{"compound": "TiMoAl4", "space_group": "F222", "method": "DFT (LDA)", "magnetic moment per atom [μ_B/atom]": 0.1}
{"compound": "ordered Mg0.125Hg0.375Zn0.5S", "space_group": "Pm", "method": "DFT (LDA)", "calculated Eg^dir [eV]": 0.538}
{"compound": "In2GaSb3", "space_group": "Imm2", "system": "+3.6% uniaxial strain along [100]", "method": "DFT (PBEsol)", "remark": "doubtful", "strain energy [meV/atom]": 7.106}
{"compound": "MnP-type nickel monosilicide", "space_group": "Pnma", "method": "DFT (PBEsol)", "first-shell Ni bond distance (max.) [Å]": 2.654}
{"compound": "TaMoCSi", "space_group": "R3m", "method": "PET-MAD-S 1.6 (machine-learned potential)", "lowest zone-centre optic mode frequency (negative when imaginary) [cm-1]": 155.6}
{"compound": "PbZrO3 (lead zirconium oxide)", "space_group": "Pnma", "method": "DFT (r2SCAN)", "formation energy from the elements [eV atom⁻¹]": -2.8}
{"compound": "Ta5TiC3Si3", "space_group": "Cm", "system": "-1.5% biaxial strain in the (001) plane", "method": "DFT (PBEsol)", "lattice parameter a [Å]": 19.06, "unit-cell edge length b [Å]": 3.081, "lattice parameter c [Å]": 5.618, "mass per unit volume [g/cm³]": 11.06, "mean NN distance [Å]": 2.227, "minimum distance from C to its nearest neighbors [Å]": 2.072}
{"compound": "GeSi2O6", "space_group": "C222", "system": "+3.6% biaxial strain in the (100) plane", "method": "DFT (PBEsol)", "remark": "doubtful", "hole effective mass mh* harmonically averaged over directions [mₑ]": 2.617}